When AcN (space group No. 186) (under biaxial strain of -0.75% in the (0001) plane) is calculated with PET-OMat-S (machine-learned potential), the lowest ω_opt(Γ) (< 0 if imaginary) is 61.93 cm^-1.
When Pt₃Bi₂ (space group No. 164) is calculated with PET-OMAD-S (machine-learned potential), the lowest ω_opt(Γ) (< 0 if imaginary) is 58.38 cm^-1.
When SrAlGeH (space group P3m1) is calculated with PET-MAD-S 1.6 (machine-learned potential), the lowest ω_opt(Γ) (< 0 if imaginary) is 123.3 cm^-1.
When marcasite-type OsP2 (space group Pnnm) is calculated with DFT-PBEsol, the lowest ω_opt(Γ) (< 0 if imaginary) is 155.3 cm^-1.
When Cd₂HgZn₃Se₆ (space group No. 156) is calculated with MACE-MPA-0+D3(BJ) (machine-learned potential), the lowest ω_opt(Γ) (< 0 if imaginary) is 17.68 cm^-1.
When SbI₃Cl₈ (space group No. 2) (under uniaxial strain of +0.5% in the [100] direction) is calculated with PBE+D3(BJ), the lowest ω_opt(Γ) (< 0 if imaginary) is 37.28 cm^-1.
We ran DFT-PBEsol on YNbO₄ (space group No. 115) and found that its lowest ω_opt(Γ) (< 0 if imaginary) is -191.6 cm^-1.
We ran PET-MAD-S 1.6 (machine-learned potential) on La₂Ag₄MgCd (space group No. 123) and found that its lowest ω_opt(Γ) (< 0 if imaginary) is -25.48 cm^-1.
When BaSrGa₁₀ (space group No. 191) is calculated with PET-OMAD-S (machine-learned potential), the lowest ω_opt(Γ) (< 0 if imaginary) is 38.91 cm^-1.
We ran PET-OMat-S (machine-learned potential) on InGaZnO₄ (space group No. 160) (+2.4% (0001) biaxial strain, out-of-plane dimension fixed) and found that its lowest ω_opt(Γ) (< 0 if imaginary) is 86.81 cm^-1.
When Ga₇P₅As₂ (space group No. 160) is calculated with SevenNet-0 (machine-learned potential), the lowest ω_opt(Γ) (< 0 if imaginary) is 32.98 cm^-1.
We ran SCC-DFTB (tight binding) on hcp Ag (space group No. 194) (under biaxial strain of +0.75% in the (0001) plane) and found that its lowest ω_opt(Γ) (< 0 if imaginary) is 40.30 cm^-1.
When Tc₂Al (space group No. 139) is calculated with DFT-r2SCAN, the lowest ω_opt(Γ) (< 0 if imaginary) is 269.7 cm^-1.
We ran DFT-PBEsol on Ge₃TiO₈ (space group No. 10) (at the lattice parameters of Ge₃SiO₈) and found that its lowest ω_opt(Γ) (< 0 if imaginary) is 90.33 cm^-1, its average ε∞ is 4.920 and its long-wavelength index of refraction (isotropic average) is 2.218.
When Ga2Sb2Se3Te3 (space group C2/m) is calculated with MACE-MPA-0 (machine-learned potential), the lowest ω_opt(Γ) (< 0 if imaginary) is -104.0 cm^-1.
When Zn₂SSe (space group No. 115) (under uniaxial strain of +2.4% in the [001] direction) is calculated with DFT-PBE, the lowest ω_opt(Γ) (< 0 if imaginary) is 67.48 cm^-1, the average ε∞ is 6.643 and the long-wavelength index of refraction (isotropic average) is 2.577.